{"compound": "InTi₅", "space_group": "P-62m", "method": "DFT-LDA", "remark": "doubtful: it includes the strain energy of another functional's geometry", "energy of formation [eV per atom]": -0.07}
{"compound": "TiGe", "space_group": "P2₁3", "method": "r2SCAN meta-GGA", "volume [Å³ per atom]": 16.3}